DFT results

[r²SCAN] Co3MnN4 (space group I-42m): G = 64.2 GPa, E-modulus = 169 GPa, Poisson's ratio (μ) = 0.32, mass density = 6.03 g/cm^3, bulk modulus (K) = 156 GPa, A^U = 0.52
[r²SCAN] PdGaSn (space group F-43m): G = 24.3 GPa, E-modulus = 67.2 GPa, Poisson's ratio (μ) = 0.38, mass density = 8.19 g/cm^3, bulk modulus (K) = 96.1 GPa, A^U = 0.17
[r²SCAN] Pt2GaSb (space group P-6m2): G = 46.1 GPa, E-modulus = 126 GPa, Poisson's ratio (μ) = 0.36, mass density = 12.8 g/cm^3, bulk modulus (K) = 150 GPa, A^U = 1.5
[r²SCAN] Ti4TaNb2 (space group P-1): G = 39.7 GPa, E-modulus = 109 GPa, Poisson's ratio (μ) = 0.37, mass density = 7.54 g/cm^3, bulk modulus (K) = 137 GPa, A^U = 0.48
[r2SCAN+rVV10] InSiTe3 (space group P-31m): G = 15.9 GPa, E-modulus = 39.9 GPa, Poisson's ratio (μ) = 0.26, mass density = 5.58 g/cm^3, bulk modulus (K) = 23.0 GPa, A^U = 2.5
[r²SCAN] YPtAs (space group P63/mmc): G = 49.1 GPa, E-modulus = 130 GPa, Poisson's ratio (μ) = 0.32, mass density = 9.84 g/cm^3, bulk modulus (K) = 114 GPa, A^U = 0.33
[r²SCAN] TaW2Cr (space group F-43m): G = 112 GPa, E-modulus = 296 GPa, Poisson's ratio (μ) = 0.32, mass density = 16.3 g/cm^3, bulk modulus (K) = 274 GPa, A^U = 0.24
[r²SCAN] ScHf4Zr3N8 (space group R-3m): G = 166 GPa, E-modulus = 411 GPa, Poisson's ratio (μ) = 0.24, mass density = 10.1 g/cm^3, bulk modulus (K) = 264 GPa, A^U = 0.29
[r²SCAN] NbNi5Zn2 (space group I4/mmm): G = 90.2 GPa, E-modulus = 235 GPa, Poisson's ratio (μ) = 0.30, mass density = 9.08 g/cm^3, bulk modulus (K) = 195 GPa, A^U = 0.83
[r²SCAN] Y2RuAuC (space group P4/mmm): G = 59.6 GPa, E-modulus = 154 GPa, Poisson's ratio (μ) = 0.30, mass density = 8.48 g/cm^3, bulk modulus (K) = 120 GPa, A^U = 1.8
[r2SCAN+U] Y5W2O12 (space group C2/m): G = 78.9 GPa, E-modulus = 206 GPa, Poisson's ratio (μ) = 0.30, mass density = 6.63 g/cm^3, bulk modulus (K) = 173 GPa, A^U = 0.34
[r2SCAN+U] Ti2VO5 (space group C2/c): G = 85.6 GPa, E-modulus = 223 GPa, Poisson's ratio (μ) = 0.30, mass density = 4.40 g/cm^3, bulk modulus (K) = 188 GPa, A^U = 0.14
[r²SCAN] Ta2MoPd (space group P4/mmm): G = 74.9 GPa, E-modulus = 202 GPa, Poisson's ratio (μ) = 0.35, mass density = 14.1 g/cm^3, bulk modulus (K) = 225 GPa, A^U = 0.05
[r²SCAN] Al10Ge2O19 (space group Cmc21): G = 77.5 GPa, E-modulus = 200 GPa, Poisson's ratio (μ) = 0.29, mass density = 3.44 g/cm^3, bulk modulus (K) = 153 GPa, A^U = 0.22
[r2SCAN+rVV10] ordered Ba0.5Sr0.5As (space group P-62m): G = 20.1 GPa, E-modulus = 51.7 GPa, Poisson's ratio (μ) = 0.29, mass density = 4.68 g/cm^3, bulk modulus (K) = 40.4 GPa, A^U = 0.08
[r²SCAN] Na2Ge3P3 (space group C2/m): G = 21.3 GPa, E-modulus = 53.0 GPa, Poisson's ratio (μ) = 0.24, mass density = 3.28 g/cm^3, bulk modulus (K) = 30.9 GPa, A^U = 2.0
[r2SCAN+rVV10] C4H13Cl2N5O2 (space group C2/c): G = 5.3 GPa, E-modulus = 14.4 GPa, Poisson's ratio (μ) = 0.36, mass density = 1.55 g/cm^3, bulk modulus (K) = 14.2 GPa, A^U = 16
[r²SCAN] TiAs2-type hafnium diantimonide: G = 53.7 GPa, E-modulus = 134 GPa, Poisson's ratio (μ) = 0.25, mass density = 9.61 g/cm^3, bulk modulus (K) = 88.9 GPa, A^U = 0.10
[r2SCAN+rVV10] Tl2ZnI4 (space group P21): G = 5.6 GPa, E-modulus = 14.9 GPa, Poisson's ratio (μ) = 0.34, mass density = 6.02 g/cm^3, bulk modulus (K) = 15.3 GPa, A^U = 3.2
[r²SCAN] ordered YSe0.5S0.5 (space group R3m): G = 54.0 GPa, E-modulus = 135 GPa, Poisson's ratio (μ) = 0.25, mass density = 5.28 g/cm^3, bulk modulus (K) = 88.2 GPa, A^U = 0.30
[r2SCAN+rVV10] Ag2ZrTe3 (space group C2/m): G = 17.9 GPa, E-modulus = 46.9 GPa, Poisson's ratio (μ) = 0.31, mass density = 6.87 g/cm^3, bulk modulus (K) = 39.5 GPa, A^U = 0.96
[r²SCAN] VPt12Al3 (space group P4/mmm): G = 100 GPa, E-modulus = 265 GPa, Poisson's ratio (μ) = 0.32, mass density = 17.4 g/cm^3, bulk modulus (K) = 250 GPa, A^U = 0.18
[r²SCAN] LaNiAu2 (space group Cmcm): G = 35.8 GPa, E-modulus = 97.0 GPa, Poisson's ratio (μ) = 0.35, mass density = 12.5 g/cm^3, bulk modulus (K) = 110 GPa, A^U = 0.31
[r²SCAN] NdRuSi2 (space group P21/m): G = 66.8 GPa, E-modulus = 172 GPa, Poisson's ratio (μ) = 0.29, mass density = 6.77 g/cm^3, bulk modulus (K) = 133 GPa, A^U = 0.71